r2SCAN+rVV10 predicts that decohesion between adjacent (10-10) planes in HfSe₂ (No. 164) (1T polytype, cut between atomic planes 1.08 Å apart, with Se outermost on both sides) has a density of broken bonds of 8.6 per nm² and a longitudinal elastic stiffness along the plane's normal of 127 GPa.

HSE06 ΔSCF on r2SCAN+rVV10 geometries gives a surface Ga atom (bonded to 5 O, and to O of the adsorbate; 1.8 Å below the adsorbate-free surface's top heavy atom) beside reacted acetylacetone (enol) (split into C5H7O2 (on Ga) and H (on O)) on hydroxyl-terminated beta-Ga₂O₃ (010) surface carrying 5.8 OH/nm² at terminal sites and 5.8 OH/nm² at bridging sites (coverage 0.73 per nm²) (remark: its lab check passed, but had no case like this; other products may be lower) a core-level Ga 2p3/2 binding-energy shift (relative to the substrate's own line) of -0.13 eV.